We ran HSE06 ΔSCF on r²SCAN+rVV10 geometries on a surface O atom (bonded to H and Hf, and to In of the adsorbate; 0.1 Å above the adsorbate-free surface's top heavy atom) beside the adsorbed product of the step O-H* + InMe3 → O-InMe2* + CH4 on hydroxylated m-HfO$_2$($\bar{1}$11) slab with 2.3 singly coordinated and 2.3 bridge-bonded OH groups per nm² of surface (coverage 0.76 × 10¹⁴ cm⁻²) (remark: its lab check passed, but had no case like this; the product may have lower forms) and found that its O 1s binding energy (referenced to the vacuum level of the adsorbate-free surface, calibrated to one measured line) is 536.58 eV and its O 1s CLS relative to the substrate component is 1.39 eV.